The point defect V_Fr⁰ (next to 1 Au and 5 Cl) in orthorhombic francium gold chloride (Fr4AuCl3) (Cmmm) (32-atom supercell) was studied in r2SCAN meta-GGA, where its mean outward shift of the defect site's first shell of neighbours equals 0.212 Å and its largest shift of a host atom equals 0.267 Å. Within r2SCAN meta-GGA, the point defect Li_Al⁰ in tetragonal lithium zinc aluminum oxide (LiZn2AlO4) (I-42m) (40-atom supercell) is found to have a mean outward shift of the defect site's first shell of neighbours of 0.163 Å and a largest shift of a host atom of 0.166 Å. A neutral Al-on-W antisite in Nb2WAlC2 (P63mc) (48-atom cell) was studied in r2SCAN meta-GGA, where its mean outward shift of the defect site's first shell of neighbours equals -0.004 Å and its largest shift of a host atom equals 0.027 Å. The point defect Ag_Rh⁰ in rhombohedral Ba8Rh3Ag intermetallic (R-3m) (24-atom supercell) was studied in r2SCAN meta-GGA, where its mean outward shift of the defect site's first shell of neighbours equals 0.201 Å and its largest shift of a host atom equals 0.224 Å. Within r2SCAN+D3(BJ), a neutral Br vacancy in Ga2Te2BrI (Cm) (36-atom cell) is found to have a mean outward shift of the defect site's first shell of neighbours of -0.075 Å and a largest shift of a host atom of 0.141 Å. Within r2SCAN meta-GGA, the point defect V_Sb⁰ (site 1 of 2) in trigonal In2PSb (P-3m1) (36-atom supercell) is found to have a mean outward shift of the defect site's first shell of neighbours of -0.008 Å and a largest shift of a host atom of 0.136 Å. The point defect Cu_Ru⁰ in tetragonal ruthenium copper oxide (Ru2CuO6) (P4_2/mnm) (36-atom supercell) was studied in r2SCAN meta-GGA, where its mean outward shift of the defect site's first shell of neighbours equals 0.059 Å and its largest shift of a host atom equals 0.123 Å. Within r2SCAN meta-GGA, the point defect Mg_Pd⁰ in trigonal Mg5Pd intermetallic (P31m) (72-atom supercell) is found to have a mean outward shift of the defect site's first shell of neighbours of 0.108 Å and a largest shift of a host atom of 0.112 Å. The point defect V_Ca⁰ in tetragonal calcium lanthanum tin oxide (CaLa2SnO) (P4/mmm) (30-atom supercell) was studied in r2SCAN meta-GGA, where its mean outward shift of the defect site's first shell of neighbours equals 0.190 Å and its largest shift of a host atom equals 0.352 Å. Within r2SCAN meta-GGA, the point defect V_Zn⁰ (site 8 of 8) in monoclinic Zn8S3Te5 (Pm) (32-atom supercell) is found to have a mean outward shift of the defect site's first shell of neighbours of -0.161 Å and a largest shift of a host atom of 0.320 Å. The point defect V_Sb⁰ (site 3 of 6) in monoclinic Sb6Se2Te7 (Cm) (45-atom supercell) was studied in r2SCAN+D3(BJ), where its mean outward shift of the defect site's first shell of neighbours equals 0.068 Å and its largest shift of a host atom equals 0.509 Å. The point defect V_S⁰ (next to 1 Mn and 2 Sn) in monoclinic manganese tin sulfide (Mn2SnS6) (C2/m) (27-atom supercell) was studied in r2SCAN+rVV10, where its mean outward shift of the defect site's first shell of neighbours equals 0.085 Å and its largest shift of a host atom equals 0.212 Å.